Calculated properties

1. amorphous In-Ga-Zn oxide (In:Ga:Zn = 5:1:3), O atom (bonded to 1 Ga and 2 Zn; 2.64 Å from the defect) at an O vacancy (charge +2; the missing O was bonded to 2 In and 2 Zn; nearest metals In at 2.3 Å, In at 2.5 Å, Zn at 2.5 Å, Zn at 2.7 Å and Zn at 2.8 Å): HSE06 on r2SCAN geometries (remark: such values missed their lab check; a learned potential made the glass; includes a lasting rearrangement of the glass) nuclear quadrupole coupling constant C_Q of ¹⁷O -2.86 MHz
2. cubic diamond (C), nearest-neighbor Mg_C–Ge_C pair, charge -1, spin 1/2, about Cs symmetry, nucleus: Mg with 9 C at 1.81 to 2.22 Å and 1 Ge at 2.25 Å, part of the defect, 1.81 Å from the atom with the most spin: DFT-HSE06 ²⁵Mg nuclear quadrupole coupling constant -17.2 MHz, electric field gradient asymmetry parameter 0.35, Voronoi spin population of the atom 0.022 electrons, s contribution to the site's PAW-sphere spin magnetisation -0.002 electrons, PAW-sphere p spin population of the atom 0.009 electrons, d-projected spin magnetization within the atom's PAW sphere 0.017 electrons
3. Hf-doped MgZnO2 (Pmc2₁) with 3.12% of the Mg sites replaced by Hf (6.6×10²⁰ cm⁻³), ordered alloy, periodic dopants in charge state q = 0, undoped lattice parameters from r2SCAN, w/o SOC: TASK on r2SCAN geometries (remark: not checked against measurements; the Fermi level is uncertain) E_F − E_C 1.036 eV
4. bare Rh(111), O atom (in CO; bonded to C; O-C 1.15 Å) of reacted Cr(CO)6 (split into C4CrO4 (on Rh) and 2 × CO (on Rh)), coverage 1.01 per nm²: RPBE ΔSCF on r2SCAN+rVV10 geometries (remark: its lab check passed, but had no case like this; other products may be lower) BE(O 1s) relative to the Fermi edge with single-line experimental calibration 531.97 eV
5. H-terminated InN(0001)-(2×2) with N adatoms, reaction AlCl3(g) + H* → AlCl2* + HCl(g) (exchange with a surface group; the molecule's Cl atom bonds to the surface group's H atom, and the rest of the molecule stays on the surface) at a surface N adatom, 1.30 nm² supercell: HSE06-D3(BJ)//r2SCAN+rVV10 (remark: not checked against measurements; a lower path may exist; the saddle may be that of another motion) activation barrier relative to the adsorbed state 3.35 eV, apparent barrier referenced to separated reactants -0.28 eV, reverse barrier from the adsorbed products 0.13 eV, effective energy barrier including the desorption step (largest climb from any state to any later state) 3.68 eV
6. alpha-Al2O3 [R-3c, no. 167], nearest-neighbor Mg_Al–F_O pair, charge +1, spin 1/2, about C1 symmetry, nucleus: Mg with 1 F at 1.93 Å and 5 O at 1.93 to 2.22 Å, part of the defect, 2.22 Å from the atom with the most spin: DD-PBE0 on HSE06 geometries (remark: HSE06, which gave the structure, may spread the hole too far) ²⁵Mg nuclear quadrupole coupling constant 17.2 MHz, Voronoi spin population of the atom 0.006 electrons
7. Nb2N [P-31m, no. 162], C_i, a further low-energy position, kick-out configuration with C in place of N and host N off its regular sites, C neighboring 6 Nb and lying 0.03 Å off the closest ideal N site: RPBE on rescaled r2SCAN geometries (remark: not checked against measurements; the lowest interstitial has a host atom off its site, which may take a high barrier to reach) relative energy above the r2SCAN lowest-energy site, where C has 6 Nb nearest neighbors and host N atoms are relaxed off their lattice sites, no ZPE 0.06 eV
8. F adatom on bare WC(0001), W-terminated: transition-state theory on RPBE with r2SCAN+rVV10's prefactor (remark: the same calculation in r2SCAN+rVV10 missed its lab check on barriers) hopping rate per path in the easiest direction at 25 °C 2.4e+06 s⁻¹, hopping rate per path in the easiest direction at 100 °C 4.9e+07 s⁻¹, hopping rate per path in the easiest direction at 250 °C 1.5e+09 s⁻¹, hopping rate per path in the easiest direction at 400 °C 1e+10 s⁻¹
9. Al–acac bond cleavage (Al(acac)* → Al* + acac*) on the Pt(111) facet, acac: acetylacetonate: rev-vdW-DF2 TS Al···O distance (bond cleavage) 2.58 Å, imaginary frequency of the transition state (magnitude, rigid slab) 125 1/cm, q_Bader(ads) at the TS 1.15 e, ZPE correction to E_a,fwd -0.08 eV
10. Al(C2H5)2Cl adsorbed on Al/Ir-terminated IrAl(110): detailed balance with unit sticking on r2SCAN+rVV10//rev-vdW-DF2 (remark: the same calculation in rev-vdW-DF2 missed its lab check on binding energies) log10 of the thermal desorption rate constant k_des in s⁻¹ at 300 °C -1.9, log10 of the thermal desorption rate constant k_des in s⁻¹ at 400 °C 1.1
11. wurtzite AlN [P63mc], Ru on Al's site, charge +2, spin 1/2, about Cs symmetry: r2SCAN on HSE06 geometries total aluminum spin population 0.06 electrons, total nitrogen spin population 0.29 electrons, total ruthenium spin population 0.64 electrons
12. β-Si3N4(0001) with 6.0 NH2 and 6.0 NH per nm², C atom (in a molecule with no bond to the surface; bonded to 2 H, C and Si) of intact adsorbed (3-aminopropyl)triethoxysilane, coverage 0.67 per nm²: r2SCAN ΔSCF on r2SCAN+rVV10 geometries (remark: not checked against measurements) core-level C 1s binding-energy shift (relative to C bonded to 2 H, C and Si in gaseous APTES) -0.68 eV, initial-state part of the C 1s shift (relative to C bonded to 2 H, C and Si in gaseous APTES) 0.15 eV, final-state (screening) part of the C 1s shift (relative to C bonded to 2 H, C and Si in gaseous APTES) -0.83 eV